Calculated properties

Task: estimate the HSE06 result for Ac2NdNa3Se6 in C2/m, No. 12 (remark: 4f levels left out).
Answer: computed lowest direct bandgap 2.99 eV, computed electronic band gap Eg with SOC included 2.75 eV and computed direct band gap with SOC 2.91 eV

Q: What does r2SCAN+rVV10 give for Ba2Sb2As in Immm, No. 71?
A: The reflectivity at 450 nm is 48 %, the reflectivity at 550 nm is 52 %, the reflectivity at 633 nm is 52 % and the reflectivity at 650 nm is 51 %.

Q: What does r²SCAN give for Al3GaPt2Sc2 in Cm, No. 8?
A: The plasma frequency is 3.99 eV, the rms electron group velocity at EF is 5.48 ×10⁵ m/s, the ρλ is 18.1 ×10⁻¹⁶ Ω m², the min. plasma freq. is 2.97 eV, the maximum plasma frequency is 4.93 eV and the figure of merit ρλ along the optimal transport axis is 12.0 ×10⁻¹⁶ Ω m².

Task: estimate the r2SCAN+rVV10 result for CsLi2TeCl in I4mm.
Answer: energy above the convex hull 50 meV/atom, E_coh 3.16 eV atom⁻¹, density ρ 3.61 g/cm3 and E_form (SOC) -1.590 eV atom⁻¹

Q: What does r²SCAN give for MoNb2 in I4/mmm, No. 139?
A: The perceptual lightness L* is 81, the a* value is 2, the color parameter b* is -2 and the metric chroma C*ab is 3.

Q: What does r²SCAN give for Nb2Ru5GeB2 in P4/mbm?
A: The dip position in the reflection spectrum is 430 nm and the dip reflectivity R_dip is 52 %.

Q: What does r2SCAN+rVV10 give for BiBa3O in Pm-3m, No. 221?
A: The C_abs/V of a small sphere in water (400–700 nm) is 9.1 μm²/μm³ and the C_abs/V of a small sphere in water (700–1350 nm) is 21 μm²/μm³.

Task: estimate the r²SCAN result for HfMnZn17 in R3m.
Answer: computed electronic band gap Eg with SOC included 0.00 eV

Q: What does r²SCAN give for Zn11RhMg17 in Cm, No. 8?
A: The DOS at EF is 0.28 per eV per atom.

Q: What does r²SCAN give for RbLiMoO4 in Cc?
A: The rubidium electric field gradient (Vzz) is 2.34 ×10²¹ V/m², the asymmetry parameter of the electric field gradient at Rb is 0.16, the modulus of the rubidium nuclear quadrupole coupling e²Qq/h is 7.55 MHz, the highest Rb NQR frequency is 3.79 MHz, the lithium electric field gradient (Vzz) is -0.046 ×10²¹ V/m² and the asymmetry parameter of the electric field gradient at Li is 0.13.

Q: What does r2SCAN shifted to the HSE06 gap give for chalcopyrite AgGaSe2 in I-42d?
A: The RI at 589 nm (polarization ⊥ c) is 3.00 and the nc(589 nm) is 2.87.
In the lab, it shows a refractive index of 2.614 (chalcopyrite, single crystal, at 5300 nm, in the basal plane) and a refractive index of 2.56 (chalcopyrite, single crystal, at 10600 nm, along c).

Q: What does r2SCAN+U shifted to the HSE06 gap give for Fe12Co2Zn3O24 in Imm2, No. 44?
A: The computed E_onset − Eg is 0.10 eV, the photon energy at which the direct absorption coefficient reaches 10 μm⁻¹ is 2.16 eV, the α_direct at λ = 589 nm is 0.00 per μm and the ideal PCE at 0.5 μm absorber thickness (direct transitions only) is 19.4 %.